First-principles data

CaBeSiO4 (P-1) was studied in G0W0 with the Bethe-Salpeter equation (from r2SCAN), where its computed optical bandgap at the G0W0/BSE level equals 7.99 eV, its G0W0-BSE energy of the first direct exciton equals 8.03 eV and its computed exciton binding energy included in the optical gap equals 0.69 eV. Within r2SCAN+U, with Eu³⁺ and U = 5 eV, triclinic Al1 Eu1 K1 Nb1 O6 (P1) (U: 5, valence: 3) is found to have an energy position of the topmost occupied 4f state from r²SCAN+U of -4.9 eV and a position of the lowest unoccupied 4f level (r2SCAN+U) of 0.8 eV. monoclinic Au1 Br1 S1 (P2_1/c) was studied in r2SCAN+D4, where its enthalpy of formation equals -0.13 eV per atom. KLaTe4 (P4/nbm) was studied in DFT-r2SCAN, where its mean atomic volume equals 36.6 Å³/atom. trigonal B2 Rh2 Ta1 (P3_1) (non-spin-polarized) was studied in DFT-PBE, where its mean atomic volume equals 12.4 Å³/atom. Within DFT-r2SCAN, V5Al2C3 (R-3m) is found to have a mean atomic volume of 11.2 Å³/atom. Within DFT-HSE06, Ga5P6H3 (P1) is found to have a computed band gap of 2.22 eV. CsCl-type TmIr (element: H) was studied in DFT-r2SCAN (remark: 4f levels left out), where its average binding energy of interstitial H equals 0.25 eV per atom, its volumetric swelling on hydrogen uptake equals 37.0 %, its hydrogen uptake in atoms per formula unit equals 3 and its energy above competing phases after full H insertion equals 17 meV atom⁻¹. Within DFT-r2SCAN, rhombohedral Ag3 S4 Sb1 (R3c) is found to have a mean atomic volume of 23.3 Å³/atom. Within rev-vdW-DF2, monoclinic CH3SI (P2_1) is found to have a computed band gap of 1.41 eV. tetragonal Eu1 H4 Zn1 (I4_1/a) was studied in DFT-r2SCAN, where its mean atomic volume equals 11.7 Å³/atom. In experiments on Mg2CoH5 (P4/nmm), the band gap is 2.0 eV (empty Mg p-states to valence band edge, X-ray absorption and emission). Mg2CoH5 (Cmcm) was studied in DFT-r2SCAN, where its computed band gap equals 0.13 eV. Within DFT-r2SCAN, olivine LMP is found to have a computed Eg (direct) of 3.71 eV. Within DFT-r2SCAN, Cu3PaTe4 (P-43m) is found to have a mean atomic volume of 29.1 Å³/atom. Within DFT-r2SCAN, SrAc2S4 (I-42d) is found to have a magnetization M of 0.00 μ_B/atom. TmIr4B4 (P42/n) was studied in DFT-PBE (remark: 4f moments left out), where its magnetization M equals 0.00 μ_B/atom.